Calculated properties

Crystal	Symmetry	Case	Method	Remark	E_form [eV]
ordered Mg0.25Cd0.5Zn0.25Se	Pm, No. 6	neutral interstitial hydrogen atom, 32-site supercell, all Δμ = 0 relative to the elemental phases	DFT-PBEsol	-	1.7
Hf6FeGe2	P31m	neutral Fe-on-Ge antisite, 27-atom cell, from the pure elements	DFT-r2SCAN	-	2.7
RuNi3Si4	R3	neutral Ni-on-Ru antisite, 32-atom cell, from the pure elements	optPBE-vdW	doubtful: it includes the strain energy of another functional's geometry	0.7
BaCuMg	P4/nmm, No. 129	neutral vacant copper site, 24-site supercell, all Δμ = 0 relative to the elemental phases	DFT-PBEsol	-	0.2
CuS8Sc5	F-43m, No. 216	neutral vacant scandium site (4-fold site), 28-site supercell, all Δμ = 0 relative to the elemental phases	DFT-PBEsol	-	6.7
AlIn6P6Sb	R3m, No. 160	neutral aluminum on the phosphorus site (site 5 of 6), 42-site supercell, all Δμ = 0 relative to the elemental phases	DFT-PBEsol	doubtful: it relaxed to a cell whose proportions differ from the given one's by over 8%	2.5
Mo5Pt4	I4/mmm, No. 139	neutral vacant platinum site, 27-atom simulation cell, Mo-rich chemical potentials	r2SCAN+SOC	doubtful: it includes the strain energy of another functional's geometry	2.7
Al2GaSb3	P2, No. 3	neutral vacant gallium site, 24-site supercell, all Δμ = 0 relative to the elemental phases	DFT-r2SCAN	-	2.8